{"formula": "hexagonal La2O3(0001) hydroxylated to 10.0 OH groups/nm²", "case": "O atom (in C4H10AlO; bonded to C and Al, and to La of the surface; accepting 2 H bonds from O) of the adsorbed product of the step O-H* + AlMe2(OiPr) → O-AlMe(OiPr)* + CH4, at a coverage of 0.83/nm²", "xc": "r2SCAN ΔSCF on r2SCAN+rVV10 geometries", "remark": "its lab check passed, but had no case like this; one of several forms of this termination; the surface is metastable, as it has a lower form; the substrate's O line converged slowly; the product may have lower forms", "O 1s initial-state shift vs. the substrate line [eV]": 1.50}